Computed values

Li_Ti substitutional defect in amorphous TiSi, site-averaged by PBEsol on r2SCAN geometries (remark: not checked against measurements; a learned potential made the glass; only 2 sites gave a value; sites were chosen for an easy hop of the host's atom) -> ΔEa vs Ti self-diffusion, vacancy hop (barrier difference − binding) -0.80 eV